Computed values

Crystal, Space group, System, Functional, Computed bandgap [eV]
MnFe2Ni, #156, "(11-20) face, 7.3 Å thick film", DFT (LDA), 0.00
LaRhNiSnSb, #129, "(100) face, 8.8 Å thick film", hybrid DFT (HSE06), 0.00
Ca2Cu2Ga, #15, -, HSE12s, 0.00
Ti2RhC, #166, "(11-20) face, 4.4 Å thick film", HSE12, 0.00
SrCaSi, F-43m, -, evGW0@r²SCAN, 1.16
VMo, #129, "(101) face, 10.9 Å thick film", hybrid DFT (HSE06), 0.00
Au5Ag6Cu, #71, "(001) face, 18.1 Å thick film", hybrid DFT (HSE06), 0.00
Ir2Ni5Ga, #69, "(110) face, 6.3 Å thick film", HSE12s, 0.00
Sr2OPo, #129, -, hybrid DFT (HSE06), 2.64
WMo2Ru3, #187, "(11-20) face, 6.9 Å thick film", hybrid DFT (HSE06), 0.00
WTlO4, Cmmm, -, DFT-PBEsol, 0.00
HfZr3Au2, P4mm, -, hybrid DFT (HSE06), 0.00
MgHgZn2TeSe3, Cm, -, evGW0@r²SCAN, 1.95
MnGaGe, #139, -, HSE12s, 0.00
MgIn2, P-62m, -, DFT (r2SCAN), 0.00
Z-phase TaCrN, -, "(101) face, 11.1 Å thick film", DFT (r2SCAN), 0.00
Zr5Ru4Ni, P4/mmm, -, HISS, 0.00
InAl2Sb3, #9, "(010) face, 6.7 Å thick film", hybrid DFT (HSE06), 0.69
ZrSnSe4, #44, "2D form, thickness 1 layer", hybrid DFT (HSE06), 1.47
Sr4Zn3HgO8, #166, -, hybrid DFT (HSE06), 3.86
TiRuRhZn, #216, "(110) face, 4.3 Å thick film", r²SCAN+SOC, 0.00
La2Zn3Al6, #189, -, r²SCAN+SOC, 0.00
Y2NO, #166, -, DFT-PBEsol, 0.00
NbTaW7, #42, -, DFT-PBEsol, 0.00
CaPdTeO6, P312, -, hybrid DFT (HSE06), 3.60
Sr8SnPbO12, R-3, -, DFT-PBEsol, 2.35
Sr3SeTe2, #71, "(010) face, 13.0 Å thick film", HSEsol, 2.56
Sc2Zr3N4, #164, "(10-10) face, 8.3 Å thick film", HISS, 0.00
CuZnBi, #216, "(110) face, 4.4 Å thick film", hybrid DFT (HSE06), 0.00
CrTe2I, #12, "2D form, thickness 1 layer", HSE06+D3(BJ), 1.39
Fe3PtNi2, #123, -, DFT-PBEsol, 0.00
BaMg2AuSi, I4mm, "(100) surface, 6.8 Å film", rMS-RPBEl, 0.00